Computed values

Ti4SiO [P2/m] was studied in LDA, where its calculated energy gap equals 0.00 eV.
SnSi2 [I41/amd] (-2.25% biaxial strain in the (001) plane) was studied in TASK, where its calculated energy gap equals 0.48 eV.
CsCaP [P4/nmm] was studied in SCAN0, where its calculated energy gap equals 3.18 eV.
ZnGaAlS2O2 [C2] (-2% biaxial strain in the (001) plane) was studied in HSE06, where its calculated energy gap equals 2.50 eV.
ZnAlBO4 [I-4] was studied in HSE06, where its calculated energy gap equals 5.97 eV.
CdHgMg5S7 [R3m] was studied in MVS, where its calculated energy gap equals 2.45 eV.
InAl2PAs2 [Imm2] was studied in DSH, where its calculated energy gap equals 2.29 eV.
Rh2CuAl [P4mm] was studied in HSE06, where its calculated energy gap equals 0.00 eV.